VPdSi (P4/nmm); DFT (PBEsol); lowest ω_opt(Γ) (< 0 if imaginary): 128.5 cm^-1
TaNb₂ (Fd3̄m); WC; lowest ω_opt(Γ) (< 0 if imaginary): 128.5 cm^-1